DFT results

We ran DFT (PBEsol) on Ba2O7Ta2 in #74 and found that its ΔE_f is -3.1 eV atom⁻¹.
When Heusler Fe2GaMn is calculated with DFT-LDA (remark: not the ground state), the ΔE_f is -0.1 eV atom⁻¹.
We ran r2SCAN+D3(BJ)+SOC on AuCu2Y3 in #123 and found that its ΔE_f is -0.5 eV atom⁻¹.
We ran DFT-LDA on hafnium germanate in #119 (remark: doubtful: it includes the strain energy of another functional's geometry) and found that its ΔE_f is -2.8 eV atom⁻¹.
We ran r2SCAN+D3(BJ)-ATM on ZnIn2Se4 in Fd-3m and found that its ΔE_f is -0.7 eV atom⁻¹.
We ran vdW-DF-cx on AuPtRhSc in #47 (remark: doubtful: it includes the strain energy of another functional's geometry) and found that its ΔE_f is -0.8 eV atom⁻¹.
We ran WC on CaCo2Ge2 in #139 (remark: doubtful: it includes the strain energy of another functional's geometry) and found that its ΔE_f is -0.5 eV atom⁻¹.
When B2C2Ca in #58 is calculated with PET-OMAD-S (machine-learned potential), the ΔE_f is -0.2 eV atom⁻¹.
We ran TM on AlRbS4Zn2 in #121 (remark: doubtful: it includes the strain energy of another functional's geometry) and found that its ΔE_f is -0.9 eV atom⁻¹.
We ran HSE06 hybrid DFT on In6GaP4As3 in R3m and found that its ΔE_f is -0.3 eV atom⁻¹.
When AlPt2Si2 in #12 is calculated with r2SCAN meta-GGA, the ΔE_f is -0.6 eV atom⁻¹.
When Pb4SSe2Te in P2/m is calculated with r2SCAN+rVV10, the ΔE_f is -0.6 eV atom⁻¹.
When PSbSe in #71 is calculated with DFT (PBEsol), the ΔE_f is 0.2 eV atom⁻¹.
We ran PET-OMat-S (machine-learned potential) on La3Mg2Sn in #65 and found that its ΔE_f is -0.4 eV atom⁻¹.
When BeCd5S4Se2 in #25 is calculated with DFT-LDA, the ΔE_f is -0.7 eV atom⁻¹.
When BiI6Rh in #5 is calculated with r2SCAN meta-GGA (remark: doubtful: it includes the strain energy of another functional's geometry), the ΔE_f is -0.6 eV atom⁻¹.
We ran MACE-MPA-0 (machine-learned potential) on RbKAg2Te2 in P-3m1 and found that its ΔE_f is -0.7 eV atom⁻¹.
When AgAl3Ni2 in #65 is calculated with optB86b-vdW, the ΔE_f is -0.4 eV atom⁻¹.
When BaRhSi2 in #166 is calculated with SCAN (remark: doubtful: it includes the strain energy of another functional's geometry), the ΔE_f is -0.7 eV atom⁻¹.
We ran r2SCAN meta-GGA on Al6NbZr in #65 and found that its ΔE_f is -0.5 eV atom⁻¹.
We ran rev-vdW-DF2 on As2S3 in C2/m and found that its ΔE_f is -0.2 eV atom⁻¹. Experiment gives As2S3 (amorphous) a formation enthalpy of -66.9 kJ/mol (298.15 K).
When Rh2SrZn in #166 is calculated with SevenNet-l3i5 (machine-learned potential), the ΔE_f is -0.3 eV atom⁻¹.
We ran DFT-LDA on magnesium hexafluorotitanate in #225 (remark: doubtful: it includes the strain energy of another functional's geometry) and found that its ΔE_f is -3.7 eV atom⁻¹.
We ran DFT (PBEsol) on GaAl2B2As5 in R3m and found that its ΔE_f is 0.0 eV atom⁻¹.